Simulation summary

crystal, system, functional, remark, D_0 [eV]
gas-phase dissociation MoCp(CO)2(NO) → MoCp(CO)(NO) + CO, -, PBE0-D3(BJ)//ωB97X-D3(BJ), not checked against measurements, 2.34
unimolecular decomposition of SiHClBr2(g) to SiClBr2(g) and H(g), -, r2SCAN-D4//ωB97X-D3(BJ), not checked against measurements, 3.56
gas-phase dissociation BH(OMe)2 → BH(OMe) + OCH3, -, r2SCAN-D4//ωB97X-D3(BJ), not checked against measurements, 5.47
unimolecular decomposition of VS2(g) to VS(g) and S(g), -, r2SCAN-D4//ωB97X-D3(BJ), not checked against measurements, 4.29
reaction SiCl2(C2H4)(g) → SiCl2(g) + C2H4(g), -, B2GP-PLYP-D3(BJ)//ωB97X-D3(BJ), not checked against measurements, 0.94
gas-phase dissociation Fe(OH)(Me-amd) → Fe(OH) + Me-amd, "Me-amd: N,N'-dimethylacetamidinato", PBE0-D3(BJ)//ωB97X-D3(BJ), not checked against measurements; a ground state's spin is unsure, 3.94
the gas-phase dissociation BMe2(SMe) → BMe(SMe) + CH3, -, ωB97M-V//ωB97X-D3(BJ), not checked against measurements, 4.40
the gas-phase dissociation CH3CHF → CH3CH + F, parent molecule: 1-fluoroethyl radical, PBE0-D3(BJ)//ωB97X-D3(BJ), not checked against measurements; a ground state's spin is unsure, 5.16
gas-phase dissociation Mn(EtCp)2 → Mn(EtCp) + EtCp, -, B2GP-PLYP-D3(BJ)//ωB97X-D3(BJ), not checked against measurements; a ground state's spin is unsure, 2.89
the gas-phase dissociation SnCl3(O2CH) → SnCl2(O2CH) + Cl, -, PBE0-D3(BJ)//ωB97X-D3(BJ), not checked against measurements, 3.41
gas-phase dissociation Mo(OMe)3 → Mo(OMe)2 + OCH3, -, r2SCAN-D4//ωB97X-D3(BJ), not checked against measurements; a ground state's spin is unsure, 4.21
the gas-phase dissociation OiPr → iPr + O, parent molecule: isopropoxyl radical, PBE0-D3(BJ)//ωB97X-D3(BJ), not checked against measurements, 3.89
unimolecular decomposition of VOF3(g) to VF3(g) and O(g), -, B2GP-PLYP-D3(BJ)//ωB97X-D3(BJ), not checked against measurements, 6.25
gas-phase dissociation Co(EtCp)H → CoH + EtCp, -, PBE0-D3(BJ)//ωB97X-D3(BJ), not checked against measurements, 3.19
unimolecular decomposition of WH2Cl4(g) to WH2Cl3(g) and Cl(g), -, PBE0-D3(BJ)//ωB97X-D3(BJ), not checked against measurements; a structure keeps a stray imaginary mode, 2.73
gas-phase dissociation TeH(vinyl) → Te(vinyl) + H, -, ωB97M-V//ωB97X-D3(BJ), not checked against measurements, 2.63